Calculated properties

- a-Al2O3 slab with 7.2 surface OH per nm², (dimethylamino)dimethyl(octyl)silane adsorbed, lateral cell area: 2.22 nm²: HSE06-D3(BJ)//r²SCAN+rVV10 (remark: not checked against measurements; crowded by its periodic images; one patch of a glass that a learned potential made; the slab has a lower form) adsorption energy of the intact molecule, negative when bound -1.79 eV
- bare W(110), bis(ethylcyclopentadienyl)ruthenium adsorbed on a full inhibitor layer of butanal (bound by butanal → C4H7O* + ½ H2; 4.0 per nm²), less one molecule per cell,, 1.48 nm² cell: rev-vdW-DF2//r²SCAN+rVV10 (remark: not checked against measurements) adsorption energy of the intact molecule, negative when bound -0.82 eV
- clean TiN (100) facet, tricarbonyl(trimethylenemethane)ruthenium adsorbed, lateral cell area: 1.16 nm²: r²SCAN+rVV10 (remark: not checked against measurements) adsorption energy of the intact molecule, negative when bound -1.53 eV
- bare Mo(110), MoOCl4 adsorbed on a full inhibitor layer of 3-hexyne (bound by hexyne → C6H9* + ½ H2; 3.3 per nm²), less one molecule per cell,, 1.54 nm² cell: optB88-vdW//r²SCAN+rVV10 (remark: not checked against measurements) adsorption energy of the intact molecule, negative when bound -4.32 eV